Calculated properties

PET-OMAD-S (machine-learned potential) run on rhombohedral TaSi4C5 [R3m] finished: Hill-averaged shear modulus G_H = 98.79 GPa, Young's modulus (Voigt–Reuss–Hill average) = 256.0 GPa, elastic tensor component C11 = 409.6 GPa, elastic tensor component C12 = 93.33 GPa, elastic tensor component C13 = 108.7 GPa, elastic tensor component C33 = 441.4 GPa
DFT (LDA) run on SbAlNP [R3m] finished: Hill-averaged shear modulus G_H = 38.97 GPa, Young's modulus (Voigt–Reuss–Hill average) = 101.6 GPa, elastic tensor component C11 = 152.9 GPa, elastic tensor component C12 = 98.98 GPa, elastic tensor component C13 = 36.67 GPa, elastic tensor component C33 = 138.7 GPa